crystal, system, theory, remark, result
splitting of surface-bound SiCl3N(C(CH3)(NCH3))(CH3) into surface-bound SiCl2N(C(CH3)(NCH3))(CH3) and one chlorine adatom on the CsCl-type RuSi(110) face terminated by both ruthenium and silicon, -, harmonic transition-state theory on RPBE//rev-vdW-DF2, -, log10 of the backward rate constant in site⁻¹ s⁻¹ at 300 °C and unit coverages -6.0; reactive sticking coefficient at 300 °C (log10) -25.7
surface reaction CHCHCC_ads → C2H2_ads + C2_ads over Mo(321), -, harmonic transition-state theory on r2SCAN+rVV10//rev-vdW-DF2, the same calculation in rev-vdW-DF2 missed its lab check on barriers, log10 of the forward rate constant in s⁻¹ at 200 °C 5.7; log10 of the forward rate constant in s⁻¹ at 300 °C 6.9; log10 of the forward rate constant in s⁻¹ at 400 °C 7.8; log10 of the backward rate constant in site⁻¹ s⁻¹ at 300 °C and unit coverages -0.1
low-density a-InGaZnO4 (ρ = 5.24 g/cm³), "O atom (bonded to 2 In and 1 Ga; 3.65 Å from the defect) at an O vacancy (charge 0; the missing O was bonded to 1 In and 3 Zn; nearest metals Zn at 1.8 Å, In at 1.9 Å, Zn at 2.3 Å and Zn at 2.7 Å)", LAK on r2SCAN geometries, such values missed their lab check; a learned potential made the glass, ¹⁷O C_Q 4.70 MHz
bare Ru(0001), "surface Ru atom (bonded to 9 Ru, and to O and C of the adsorbate; level with the adsorbate-free surface's top heavy atom; one of 2 alike) beside reacted tricarbonyl(1,3-cyclohexadiene)ruthenium (split into C8H8O2Ru (on Ru) and CO (on Ru)), coverage 0.99 per nm²", RPBE ΔSCF on r2SCAN+rVV10 geometries, "its lab check passed, but had no case like this; other products may be lower", Ru 3d5/2 XPS peak position on a Fermi-referenced binding-energy scale calibrated with one measured line 279.82 eV; XPS chemical shift of Ru 3d5/2 from the substrate component -0.17 eV
Si, "In_Si-Sb_Si, charge 0, atom: Sb with 3 Si at 2.53 Å and 1 In at 2.74 Å, part of the defect", r2SCAN ΔSCF, "such values missed their lab check, which had only other elements; one k-point can split like atoms by about 0.3 eV", "Sb 3d binding energy minus that of antimony substituting for silicon in charge state +1 -0.73 eV; initial-state component of the Sb 3d XPS chemical shift, referenced to antimony substituting for silicon in the +1 charge state -0.72 eV; final-state contribution to the Sb 3d core-level shift relative to Sb on the Si site in charge state +1 -0.01 eV"
transition state of the gas-phase abstraction Rh(acac)3 + H → Rh(CH3C(O)CHC(CH2)O)(acac)2 + H2, doublet path; acac: acetylacetonate, ωB97X-D3(BJ), -, distance between the C and H atoms of the bond being broken 1.32 angstrom; Mayer bond order for the C-H bond being cleaved 0.51; forming H-H bond distance 0.96 angstrom; Mayer bond order of the forming H-H bond 0.48
gas-phase reaction PH2(tBu) + HF → PH2F + isobutane, -, transition-state theory on PBE0-D3(BJ), not checked against measurements; the barrier from the reactants' complex may be much higher, log10 of the pseudo-first-order rate constant in s⁻¹ at 100 Pa of co-reactant and 200 °C -24.8; log10 of the pseudo-first-order rate constant in s⁻¹ at 100 Pa of co-reactant and 300 °C -20.0; log10 of the pseudo-first-order rate constant in s⁻¹ at 100 Pa of co-reactant and 400 °C -16.5
"tetragonal (P42/nmc) ZrO2 with Y on 12.5% of the cation sites and compensating vacancies on 3.12% of the O sites, with the dopants filling adjacent cation planes in turn, normal to the polar phase's a axis", Zr28Y4O62 cell at its equilibrium lattice parameters, r2SCAN+rVV10, -, "mean Y charge state from Bader partitioning, positive for electron loss 2.26 e; mean Zr charge state from Bader partitioning, positive for electron loss 2.69 e; mean O charge state from Bader partitioning, positive for electron loss -1.36 e"
"β-Ga2O3(010), hydroxylated, terminal OH 5.8 nm⁻², bridging OH 5.8 nm⁻²", "reaction O-H* + MgCp2 → O-Mg(C5H5)* + CpH (first ligand exchange), 1.37 nm² slab cell", transition-state theory on rev-vdW-DF2//r2SCAN+rVV10, r2SCAN+rVV10 missed its lab check on barriers; a higher saddle may lie on the way; the products lie above the transition state, log10 of the rate coefficient in s⁻¹ for crossing the barrier out of the adsorbed state at 100 °C 11.4; log10 of the rate coefficient in s⁻¹ for crossing the barrier out of the adsorbed state at 200 °C 11.6; log10 of the rate coefficient in s⁻¹ for crossing the barrier out of the adsorbed state at 300 °C 11.8; log10 of the rate coefficient in s⁻¹ for crossing the barrier out of the adsorbed state at 400 °C 11.9
gas-phase dissociative electron attachment e⁻ + Cu(acac)(PF3) → Cu(acac) + PF3⁻, acac: acetylacetonato, B2GP-PLYP-D3(BJ)//ωB97X-D3(BJ), not checked against measurements, thermochemical reaction threshold ΔE(0 K) 1.93 eV
gaseous Ta(O)Me⁻, anion of: methyloxotantalum, ωB97M-V//ωB97X-D3(BJ), -, multiplicity of the most stable spin state 2
amorphous In-Ga-Zn oxide (In:Ga:Zn = 2:3:1), "O atom (bonded to 1 In and 2 Ga; to 1 In and 3 Ga without the defect; 3.27 Å from the defect) at interstitial H (charge +1; as a hydroxyl; nearest metals Ga at 2.6 Å, Zn at 2.6 Å, Ga at 2.6 Å, Ga at 2.9 Å and Ga at 3.3 Å)", r2SCAN, "not checked against measurements; a learned potential made the glass; without the cell's charged background, about 0.2 eV higher per unit of positive charge; with the core hole its sign may differ", "initial-state chemical shift of the O 1s binding energy from its mean in the defect-free film -0.07 eV; ΔEB(O 1s, initial state) with respect to the same site in the defect-free cell 0.19 eV"
gas-phase dissociation HfH(NMe2)3⁻ → Hf(NMe2)3⁻ + H, -, ωB97M-V//ωB97X-D3(BJ), not checked against measurements; more diffuse functions might bind the anion more; the ion is at best metastable, reaction energy for dissociation at 0 K 2.83 eV
NF3 adsorbed on freestanding monolayer h-BN, 0.74 intact molecules per nm², rev-vdW-DF2//r2SCAN+rVV10, not checked against measurements, "E_slab+ads − E_slab − E_ads,free -0.15 eV"
Ge in place of one Si atom 4.4 Å below the Si-terminated tetragonal WSi2(112) surface, -, r2SCAN+rVV10 on rescaled rev-vdW-DF2 geometries, the same calculation in rev-vdW-DF2 missed its lab check on pure metals, substitution energy of Ge for Si relative to bulk Ge and bulk Si 0.66 eV
gaseous Mo(MeCp)(NO)⁻, "quartet, anion of: (methylcyclopentadienyl)(nitrosyl)molybdenum", ωB97M-V//ωB97X-D3(BJ), "the doublet is spin-contaminated, so the true gap may differ much", E_elec(S = 1/2) − E_elec(S = 3/2) 0.41 eV